Crystal, System, Method, Remark, ⁸⁹Y Fermi contact coupling a_iso [MHz], A_dip(⁸⁹Y) (A∥ = A_iso + 2A_dip) [MHz]
cubic yttrium oxide, "Oᵢ-Zr_Y pair, charge 0, spin 1/2, on the Y site with 6 O at a mean 2.28 Å, about C1 symmetry, nucleus: Y with 7 O at 2.23 to 2.52 Å, 2.52 Å from the atom with the most spin", DD-PBE0 on HSE06 geometries, this charge is never the stable one; the isotropic part lacks core polarization, -0.54, -1.43